DFT results

Q: What does PBEsol give for ML NbOI2 (NbOI2 structure) (at -4% biaxial strain, relaxed from a polar start) (remark: the same calculation in r2SCAN+rVV10 missed its lab check; it has no polar well)?
A: The polar displacement of the metals along the metal-oxygen chain axis is 0.000 Å.